Task: estimate the r²SCAN result for a substitutional Zn impurity at the Zr site in ZrO2 (space group No. 137) (remark: this charge state isn't settled).
Answer: Bader charge of the Zn atom (defect charge +3) 1.50 e and Bader charge of the Zn atom (defect charge +1) 1.44 e